First-principles data

According to DFT-PBEsol, the (0 1 0) Pt5AgZn6 surface in Cmmm (12.0 Å slab) has a computed band gap of 0.0 eV.
At the WC level, the (11-20) Pt2PdNi3 surface in P3m1 (6.7 Å slab) (remark: doubtful: it includes the strain energy of another functional's geometry) shows a surface energy of 2.4 J/m2.
According to DFT (r2SCAN), Mg substituting for Al in AlNbO4 in P2/c (1 in 8) has a lattice constant a of 4.552 Å, a lattice constant b of 5.489 Å, a lattice constant c of 4.892 Å, a mean distance from the doped site to its 6 nearest neighbours of 2.042 Å and a change in volume per atom of 1.505 %.
According to rVV10, a neutral Sn interstitial in Mg14NiSn in Amm2 (32-atom cell, from the pure elements) (remark: doubtful: it includes the strain energy of another functional's geometry) has a defect formation energy of 0.2 eV.
At the DFT-PBEsol level, the (1 1 0) Ra2LuMoO6 surface in Fm-3m (8.9 Å slab) shows a density of states within about 0.2 eV of the Fermi level of 0.493 states/eV per atom.
At the LAK level, Zr4TaNbSi4 in P4/m shows an energy of formation of -0.9 eV/atom.
According to hybrid DFT (HSE06), the (1 1 0) TiNb3 surface in Fm-3m (4.6 Å slab) has a work function of 4.5 eV.
According to DFT-PBEsol, P substituting for N in CaCo2B2N in I4/mmm (1 in 5) has a density of states within about 0.4 eV of the Fermi level of 0.727 states/eV per atom, a spin polarisation near the Fermi level of -15.67 %, a net spin moment of the cell of 1.407 μB and a largest spin moment on one atom of 0.250 μB.
According to AM05, Cr3Se4 in P-1 has a density of states within about 0.4 eV of the Fermi level of 0.485 states/eV per atom and a largest spin moment on one atom of 3.019 μB. Measurements on Cr3Se4 (C2/m) find an ordered moment of 4 μB (for Cr, 4.2 K, Cr I site).
According to DFT (r2SCAN), S substituting for P in RbK2P in Fm-3m (1 in 8) has a lattice constant a of 8.063 Å, a mean distance from the doped site to its 8 nearest neighbours of 3.439 Å and a change in volume per atom of 2.949 %.
According to DFT-PBEsol, a neutral Nb vacancy defect (v_{Nb}) (site 4 of 5) in TiNb14Al in P4/mmm (32-atom simulation cell, with respect to the elemental phases) has a defect formation energy of 2.1 eV.
At the vdW-DF3-opt2 level, the (1 0 0) V3W2Mo3 surface in Immm (4.6 Å slab) (remark: doubtful: it includes the strain energy of another functional's geometry) shows a surface energy of 3.6 J/m2.
At the r²SCAN+SOC level, the (10-10) LuIrAl surface in P-62m (12.0 Å slab) (remark: doubtful: it includes the strain energy of another functional's geometry) shows a surface energy of 1.8 J/m2.
At the DFT-PBEsol level, a Ga-on-Sn substitution (Ga_{Sn}) in Ca2SnO4 in Imma (1/4 substitution) shows a substitution energy of 2.1 eV.
According to MS-B86bl, Ti3NbMo2Al4 in P1 (remark: doubtful: it includes the strain energy of another functional's geometry) has an energy of mixing from Ti2MoAl2 and Nb2MoAl2 in the C2/m structure of 2.464 meV/atom.
At the DFT-PBEsol level, the (010) surface of LaCu2F6 in C2/m (4.1 Å film) shows a net moment of 0.1 μB/atom.